Calculated properties

- γ-MoC (P-6m2): r²SCAN elongation of the equilibrium crystal habit 1.18, Wulff shape flatness 1, proportion of the equilibrium particle surface occupied by the dominant facet type 32.6 %, weighted surface energy γ̄ (Wulff shape) 3.50 J/m², energy of formation for a particle 5 nanometres in size 0.126 eV per atom, equilibrium crystal shape (ECS) sphericity Ψ 0.95
- orthorhombic aluminum molybdate, Al-site Cr (CrAl): the study of a defect (r2SCAN, against HSE06's band edges) defect formation energy at mid-gap under the most favorable growth conditions 0.06 eV
- Ag₈Se (I4/mmm), (211) slab: r²SCAN surface energy σ 0.8 J/m²
- Mg₂Ge₂As₃P (C2): HSE06 computed band-gap energy 1.8 eV
- Be₁₅Sn₁₆CP₃₂ (P4̄), (110) slab: r²SCAN surface energy σ 0.8 J/m²
- Ag₈Al₇SbO₁₆ (P1): r2SCANh computed smallest direct gap 2.46 eV, computed band gap with SOC 2.30 eV, volumetric mass density 5.71 g/cm^3, formation energy ΔEcp relative to the most competing phases 133 meV per atom
- MgGeAs2 (I-42d): HSE06 net magnetization 0.0 μB/atom
- 4H-silicon carbide: r2SCAN+rVV10 computed band-gap energy 2.6 eV; vs lab value: band gap = 3.26 eV (4H, indirect)
- ZrTc (Pm3̄m): r²SCAN computed band-gap energy 0.0 eV
- Li₂MgGe (F4̄3m), (110) slab: r2SCAN+rVV10 surface energy σ 0.9 J/m²
- Zr₂O (P312), (112̄1) slab: PBEsol surface energy σ 1.9 J/m²
- Sr6YCr(BO3)6 (R-3): HSE06 volume per atom 12 Å3/atom